[r2SCAN meta-GGA] 4H-carborundum [P63mc, No. 186], Ga_Si-Va_C pair, Si on h and C on k, m = 1 μB at charge 0, m = 0 μB at charge -1, q = 0 in a metastable configuration (remark: a lower electronic state was found; such barriers missed their lab check, and real ones can be far lower): ΔE_b for electron capture, q = 0 (classical, from potential energy curves along the configuration coordinate) = 0.00 eV, non-radiative electron-capture barrier by Marcus theory, starting from charge state 0 = 0.00 eV, Marcus-theory energy barrier to hole capture, initial charge -1 = 1.00 eV
[r²SCAN-D4/SMD//B3LYP-D4] wet-chemical oxidation by aqueous HO2⁻ of the Ge-H bond in GeF3-H, 3 additional explicit water molecules, 1 M etchant, stepwise oxidation (remark: this method missed its lab check; the change with temperature is unreliable; ωB97M-V's barriers for Ge and SiGe are far above those from measured etch rates): log10 of the per-bond transition state theory rate in s⁻¹ at 80 °C in 1 M etchant = 2.4
[GGA-PBEsol] gallium monoarsenide (GaAs), As-vacancy-assisted migration of As-site P, path: the lowest for long-range travel, charge -1 (remark: the same calculation in r2SCAN missed its lab check): lowest principal value of the elastic dipole difference, saddle point minus orientation-averaged ground state (positive = expansive) = -5.2 eV, second-largest eigenvalue of the migration dipole tensor P_sad − ⟨P_gs⟩, ground state averaged over its orientations, positive sign for dilation = 4.4 eV, max. principal value of the migration dipole tensor, transition state minus orientational average of the ground state (> 0 for expansion) = 12.4 eV
[GGA-PBEsol] platinum (Pt) [Fm-3m, No. 225], freestanding 0.78 nm thick membrane with (100) surface orientation, made, 4-atomic-layer-thick film (remark: not checked against measurements): per-atom excess energy E_exc vs. bulk (0 K) = 0.530 eV per atom, (E − E_bulk)/A at 0 K (A the nominal surface area) = 2.21 J m-2
[r2SCAN meta-GGA] InGaZnO4 in a low-density amorphous state at 5.24 g/cm³, In atom (bonded to 5 O and 1 H; to 6 O without the defect; 2.19 Å from the defect) at an O vacancy holding one H (charge +1; as H on metal; the missing O was bonded to 2 In and 2 Zn; nearest metals In at 2.0 Å, Zn at 2.2 Å, In at 2.2 Å, Zn at 2.3 Å and Ga at 3.4 Å) (remark: not checked against measurements; a learned potential made the glass; without the cell's charged background, about 0.2 eV higher per unit of positive charge; with the core hole its sign may differ): initial-state In 1s core-level shift (CLS) from the mean In binding energy in the defect-free film = -0.24 eV, defect-induced initial-state shift in the In 1s binding energy of the same atom = 0.34 eV
[r²SCAN-D4/SMD//B3LYP-D4] aqueous cleavage of the Si-N bond of SiH-NH at a corner of the cage Si4(NH)6, whose other corners bear H (a cluster model of silicon nitride) by acid hydrolysis with H3O⁺, 3 additional explicit water molecules, 1 M etchant, associative mechanism (remark: this method missed its lab check): Gibbs free energy of the reactant complex relative to the separated reactants at 25 °C = -10.8 kJ mol⁻¹, Gibbs free energy of the first intermediate (adduct) relative to the separated reactants at 25 °C = -23.4 kJ mol⁻¹, ΔG(separated reactants → TS2) for Si–N bond cleavage with transfer of hydrogen at 25 °C = -30.6 kJ mol⁻¹, relative Gibbs energy of the post-reaction complex (25 °C, separated reactants as zero) = -125.4 kJ mol⁻¹
[CCSD(T)//PBE0-D3(BJ)] gas-phase reaction InMe2F → InMeF + Me (remark: not checked against measurements): bond dissociation enthalpy at 298 K = 260.6 kJ mol⁻¹
[RPBE + transition-state theory with r²SCAN vibrations] Al3Nb [I4/mmm], 0.2 at.% excess Al, D022 structure (remark: the same calculation in r2SCAN missed its lab check on diffusion in compounds; leaves out a mechanism that could be faster; a lower path may exist): in-plane (basal) diffusion activation energy Q at 300 °C for net transport of entire formula units (not tracer diffusion) = 4.18 eV, log10 of the mass-transport (not tracer) diffusion coefficient of whole formula units in cm²/s at 100 °C in the basal plane = -57.6, log10 of the mass-transport (not tracer) diffusion coefficient of whole formula units in cm²/s at 300 °C in the basal plane = -38.0, log10 of the mass-transport (not tracer) diffusion coefficient of whole formula units in cm²/s at 400 °C in the basal plane = -32.5
[PBE0-D3(BJ)//ωB97X-D3(BJ)] gas-phase dissociative ionization e⁻ + SiH(OEt)3 → Si(OEt)3⁺ + H + 2 e⁻ (remark: not checked against measurements): E_th (thermochemical, 0 K) = 9.80 eV
[GGA-PBEsol] t-HfO2:Nd (P42/nmc) with 6.25% Nd on the cation sublattice and 1.56% charge-compensating V_O on the O sublattice, ε_xx = ε_yy = -2% referred to the polar phase's (001) plane, this phase's own lowest-energy orientation, one SQS realization, Hf30Nd2O63 (remark: not checked against measurements; the tetragonal cell is distorted, and is tetragonal only on average): shortest axis of the pseudocubic unit cell = 4.940 Å, middle pseudocubic lattice parameter = 5.149 Å, length of the longest pseudocubic cell edge = 5.153 Å
[binary-encounter-Bethe (BEB) theory on Hartree-Fock orbitals with an ωB97M-V threshold] gaseous GeCl3(OMe), name: trichloro(methoxy)germane (remark: not checked against measurements): total electron impact ionisation cross-section at 100 eV = 15.0 Å², total electron impact ionisation cross-section at 200 eV = 11.9 Å², total electron impact ionisation cross-section at 500 eV = 6.95 Å², total electron impact ionisation cross-section at 1000 eV = 4.20 Å²
[scalar-relativistic CCSD(T)] N + Mg system (two neutral atoms in free space), b = 0 trajectory on the lowest electronic state found, as a function of relative translational energy (remark: not checked against measurements): closest-approach distance at 3000 eV = 0.1601 Å